Calculated properties

With hybrid DFT (HSE06), we obtain for a calcium substitutional on zirconium (CaZr) (8-fold site) in Mn5Si3-type Zr5Si3 (space group P6_3/mcm) (10% Ca substitution) a mean density of states in a window of roughly ±0.4 eV centred on E_F of 0.388 states/eV per atom.
Calculations on a rhodium substitutional on molybdenum (RhMo) in MoP2 (molybdenum diphosphide) (space group Cmc2_1) (1 out of 12) with hybrid DFT (HSE06) yield a mean density of states in a window of roughly ±0.4 eV centred on E_F of 0.093 states/eV per atom.
Calculations on a neutral Mg-on-Al antisite in Mg6ZnAl (space group C2/m) (32-atom cell) with hybrid DFT (HSE06) yield a mean density of states in a window of roughly ±0.4 eV centred on E_F of 0.318 states/eV per atom.
With DFT-PBEsol, we obtain for Cu substituting for Ni (next to 6 Ni, 3 Pd and 3 Pt) in PtPd2Ni4 (space group R3m) (6.25% Cu) a mean density of states in a window of roughly ±0.4 eV centred on E_F of 1.426 states/eV per atom, an electron spin polarization in an energy window around E_F of -57.65 %, a net spin magnetisation per cell of 13.49 Bohr magnetons and a highest spin magnetic moment among all atomic sites of 0.809 Bohr magnetons.
Calculations on a neutral iridium vacancy defect (VIr) in Ir2RhGa6 (space group P-3m1) (36-atom simulation cell) with DFT (r2SCAN) yield a mean density of states in a window of roughly ±0.4 eV centred on E_F of 0.406 states/eV per atom.
With r2SCAN-L, we obtain for a nickel substitutional on germanium (NiGe) in A15 Mo3Ge (1 out of 8) a mean density of states in a window of roughly ±0.4 eV centred on E_F of 0.521 states/eV per atom.
Calculations on a zirconium substitutional on tantalum (ZrTa) in TaWMoP3 (space group R3) (1 out of 4) with DFT (LDA) yield a mean density of states in a window of roughly ±0.4 eV centred on E_F of 0.452 states/eV per atom.
Calculations on Ge substituting for Ga in SrMgZnGa2 (space group I-4m2) (1 in 10) with r2SCAN+SOC yield a mean density of states in a window of roughly ±0.4 eV centred on E_F of 0.355 states/eV per atom.
With r2SCAN-L, we obtain for BaSrPd2Ga2 (space group P-3m1) a mean density of states in a window of roughly ±0.4 eV centred on E_F of 0.740 states/eV per atom.
With vdW-DF, we obtain for MnSnS3 (space group P2_1/m) a mean density of states in a window of roughly ±0.4 eV centred on E_F of 0.328 states/eV per atom, an electron spin polarization in an energy window around E_F of -14.29 % and a highest spin magnetic moment among all atomic sites of 3.872 Bohr magnetons.
With hybrid DFT (HSE06), we obtain for an oxygen substitutional on nitrogen (ON) (next to 6 Ti) in Ti5Hf2C2N5 (space group P-1) (1 out of 10) a mean density of states in a window of roughly ±0.4 eV centred on E_F of 0.252 states/eV per atom.
With OFR2, we obtain for a gallium substitutional on zinc (GaZn) in Sr4Zn2AlSi5 (space group P-6m2) (1 out of 6) (remark: doubtful: the cells may differ in a second way, such as a distortion that only some of them made, so their differences needn't come from the stated change) a mean density of states in a window of roughly ±0.4 eV centred on E_F of 0.369 states/eV per atom.
With vdW-DF-cx, we obtain for neutral rhodium on the platinum site (RhPt) in Sr2Rh3Pt (space group R-3m) (24-atom simulation cell) a mean density of states in a window of roughly ±0.4 eV centred on E_F of 1.061 states/eV per atom.
With HSE12s, we obtain for Ti3RhCo2Ir6 (space group P2/m) a mean density of states in a window of roughly ±0.4 eV centred on E_F of 0.507 states/eV per atom.
With GFN1-xTB (tight binding), we obtain for PbSi7C2 (space group Cm) a mean density of states in a window of roughly ±0.4 eV centred on E_F of 0.133 states/eV per atom.
Calculations on a neutral selenium vacancy defect (VSe) (site 5 of 7) in Hf3ZrSe7Te (space group P3m1) (36-atom simulation cell) with HSEsol yield a mean density of states in a window of roughly ±0.4 eV centred on E_F of 0.255 states/eV per atom.